Computed values

Within SevenNet-0 (machine-learned potential), the (001) face of SiSn (space group Fmmm, no. 69) (21.9 Å film, hydrogen-capped) is found to have a γ (relative to bulk and molecular H2) of 0.893 J/m^2.
A (110) film of Ba2Pt3 (about 7 Å thick, with Ag for the outermost Pt) was studied in DFT-PBEsol, where its work function Φ equals 2.92 eV.
Within DFT-PBEsol, Fe6Cr2MoMn3 (space group Immm, no. 71) is found to have a D(E) averaged from about 0.4 eV below to about 0.4 eV above E_F of 1.078 states/eV per atom, a spin polarisation of the electronic states near the Fermi level of 40.97 %, a G_H of 94.60 GPa, an E_Hill of 251.7 GPa, a highest Γ-point phonon frequency of the simulation cell of 309.7 1/cm and a maximum site-projected spin moment of 2.308 μB.
Within N12, Sr2Cu4GeAs3 (space group P-4m2) is found to have a D(E) averaged from about 0.4 eV below to about 0.4 eV above E_F of 0.318 states/eV per atom.
Within mBEEF, a Bi atom occupying a Sb lattice site (Bi_Sb) (4-fold site) in BaPd2Sb2 (space group P4/nmm, no. 129) (1 in 12) is found to have a D(E) averaged from about 0.4 eV below to about 0.4 eV above E_F of 0.500 states/eV per atom.
Within hybrid DFT (HSE06), SnTeO5 (space group C2/c, no. 15) is found to have a crystal density of 4.867 g cm⁻³, a mean nearest-neighbor separation of 1.845 Å, an a-axis length of 6.996 Å, a lattice parameter b of 9.416 Å, a unit-cell parameter c of 7.323 Å and an angle β between the conventional lattice vectors a and c of 112.6 °.
Within DFT (r2SCAN), the (010) face of Y3Sc7 (space group C2/m, no. 12) (7.0 Å film) is found to have a work function Φ of 2.89 eV.
Within DFT (r2SCAN), the (10-10) face of Sc4Au3Ge (space group R-3m, no. 166) (5.5 Å film) is found to have a mean nearest-neighbor separation of 2.727 Å, a z_max − z_min of the slab's atomic positions of 4.678 Å and a smallest interatomic separation of 2.669 Å.
Within WC, KRuO3 (space group P21/c, no. 14) (remark: doubtful: the k-mesh, or the interpolation on it, may be too coarse) is found to have a magnetic moment per atom of 0.05 μB/atom.
A Bi atom occupying an As lattice site (Bi_As) in Th3P4-type Pa3As4 (1 in 16) was studied in rMS-RPBEl (remark: doubtful: it includes the strain energy of another functional's geometry), where its substitution energy equals 1.99 eV.
Within DFT-PBEsol, a (001) slab of GeTe2 (about 12 Å thick, with S for the outermost Te) is found to have an E_vac − E_VBM of 5.15 eV.
Cs2SnBr3ClI2 (space group Fmm2, no. 42) was studied in DFT (r2SCAN) (remark: doubtful), where its hole conductivity effective mass (directional harmonic mean) equals 1.014 m₀.
Within HSE12s, La2NiSn4 (space group Amm2, no. 38) is found to have a calculated VBM–CBM gap of 0.00 eV.
Cu substituting for Ir in Nb3Ir (space group Pm-3n) (1 in 8) was studied in PET-OMat-S (machine-learned potential), where its substitution energy equals 2.25 eV.
Within TASK, a nanosheet of Zr4S7Se (space group Cm, no. 8) (2 layers) is found to have an electron affinity of 4.96 eV.
Within rev-vdW-DF2, the (110) face of Ti3InAl2 (space group P4/mmm, no. 123) (8.1 Å film) is found to have a D(E) averaged from about 0.2 eV below to about 0.2 eV above E_F of 1.151 states/eV per atom.